Formula & Space group & Theory & Result & measured \\
\hline
K2Cd(SeCN)4·2H2O & C2/c & r2SCAN+rVV10 & 46 component of the elastic stiffness tensor in Voigt notation -1.9 GPa & - \\
BeO & P42/mnm & r2SCAN & first-order pressure coefficient of the electronic gap 44.1 meV/GPa; theoretical volume deformation potential of the band gap a$_V$ -9.33 eV; theoretical volume deformation potential of the minimum direct band gap -9.45 eV; bulk modulus (K) 211 GPa & BeO (P63mc): bulk modulus = 220 GPa \\
orthorhombic Y$_2$Ga$_3$Al$_2$ & Cmcm & r2SCAN & V$_{zz}$(Al) -1.53 ×10²¹ V/m²; EFG asymmetry parameter η at the Al site 0.16; modulus of the aluminum nuclear quadrupole coupling e²Qq/h 5.42 MHz; maximum aluminum nuclear quadrupole resonance (NQR) frequency 1.62 MHz & - \\
triclinic C$_{22}$H$_{18}$CuLu$_2$N$_2$O$_{18}$ & P-1 & r2SCAN+rVV10 & 45 component of the elastic stiffness tensor in Voigt notation 2.7 GPa; 46 component of the elastic stiffness tensor in Voigt notation 7.2 GPa; 56 component of the elastic stiffness tensor in Voigt notation 8.4 GPa & - \\
ScNi4Zn8 & I4/mmm & r2SCAN & spectral position of the reflectivity minimum 650 nm; reflectivity at the dip 52 % & - \\
orthorhombic MnPdAs & Pnma & r2SCAN & ρλ product along the least favorable axis 37.0 ×10⁻¹⁶ Ω m²; spin polarization of the current 86 % & - \\
MgRhPtSn & I-4m2 & r2SCAN & ε″ (interband, 0.5 eV) 18; ε″ (interband, 0.75 eV) 28; ε″ (interband, 1 eV) 18; ε″ (interband, 1.25 eV) 14; ε″ (interband, 1.5 eV) 12; ε″ (interband, 2 eV) 11 & - \\
HfMnZn4 & F-43m & r2SCAN & 5d-projected local density of states at the Fermi level per eV per hafnium atom 0.95; 3d-projected local density of states at the Fermi level per eV per manganese atom 0.79; 3d-projected local density of states at the Fermi level per eV per zinc atom 0.011 & - \\
CoPt2 & Cmcm & r2SCAN & theoretical band gap including spin-orbit coupling 0.00 eV & - \\
Y4Pt5Zn & C2/m & r2SCAN & shear modulus of elasticity 37.4 GPa; elastic modulus (E) 102 GPa; Poisson's ratio ν 0.36; mass per unit volume 11.4 g/cm3; bulk modulus (K) 119 GPa; universal anisotropy index A^U 0.50 & - \\
rhombohedral BaY$_2$Pt$_9$ & R-3m & r2SCAN & K$_0$ 171 GPa & - \\
orthorhombic TiV$_2$Ir$_5$ & Pbam & r2SCAN & magnetic moment 0.1 μB per atom & - \\
monoclinic Tl$_2$HfSi$_2$O$_7$ & P2$_1$/m & r2SCAN & distance to the convex hull 0.0 meV per atom; cohesive energy (E$_{coh}$) 6.02 eV per atom; mass per unit volume 7.18 g/cm3; heat of formation with spin-orbit effects included -2.679 eV per atom & - \\
tetragonal YUSi$_2$O$_8$ & I-4m2 & r2SCAN+U & Y 4d orbital occupancy per atom 1.1; occupied Y 4d band center relative to the valence band maximum -3.50 eV; U 6d orbital occupancy per atom 1.5; occupied U 6d band center relative to the valence band maximum -4.21 eV; U 5f orbital occupancy per atom 2.3; occupied U 5f band center relative to the valence band maximum -1.75 eV & - \\
trigonal Pu(HPO$_3$)$_2$ & P-3m1 & r2SCAN+rVV10 & magnetic moment 0.0 μB per atom & - \\
trigonal NaTl$_3$Zn$_2$F$_8$ & P-3m1 & HSE06 & theoretical band gap 5.1 eV & - \\